Simulation summary

lanthanum manganese rhodium antimonide La2MnRh3Sb4 (space group P-4m2, #115), neutral antimony on the rhodium site (Sb_Rh) (4-fold site), 30-atom supercell by vdW-DF-C09 => density of electronic states g(E) within roughly 0.4 eV on either side of the Fermi level 0.539 states/eV per atom, spin polarization P close to the Fermi level -22.02 %, net spin magnetization integrated over the cell 10.3 Bohr magnetons, maximum atom-resolved spin moment 3.420 Bohr magnetons
intermetallic Ti3Cu4 (space group I4/mmm, #139), substitutional scandium on the titanium site (Sc_Ti) (10-fold site), site fraction 1/15 by HSE06 => density of electronic states g(E) within roughly 0.4 eV on either side of the Fermi level 0.333 states/eV per atom, spin polarization P close to the Fermi level -3.71 %, net spin magnetization integrated over the cell 2.383 Bohr magnetons, maximum atom-resolved spin moment 0.533 Bohr magnetons
RhAl5 (space group I4/mcm), Ge substituting for Al (2-fold site), 1 in 20 by PBEsol => density of electronic states g(E) within roughly 0.4 eV on either side of the Fermi level 0.310 states/eV per atom
intermetallic Mg7Al (space group I4/mmm, #139), neutral magnesium self-interstitial (Mg_i), 40-atom supercell by OFR2 => density of electronic states g(E) within roughly 0.4 eV on either side of the Fermi level 0.415 states/eV per atom
ordered Zr0.25Ti0.75Si0.875Ge0.125 (space group Cm, #8), neutral silicon-site vacancy (V_Si) (site 4 of 5), 32-atom supercell by r²SCAN => density of electronic states g(E) within roughly 0.4 eV on either side of the Fermi level 0.489 states/eV per atom
ordered PtS0.25Se1.75 (space group P3m1, #156), neutral lithium interstitial (Li_i), 36-atom supercell by BEEF-vdW => density of electronic states g(E) within roughly 0.4 eV on either side of the Fermi level 0.300 states/eV per atom
purple plague (AuAl2), substitutional molybdenum on the gold site (Mo_Au), dopant: Mo, 25% by HSE06 => density of electronic states g(E) within roughly 0.4 eV on either side of the Fermi level 0.355 states/eV per atom
Y4Au2MgGa (space group C2/m) by r²SCAN => density of electronic states g(E) within roughly 0.4 eV on either side of the Fermi level 0.762 states/eV per atom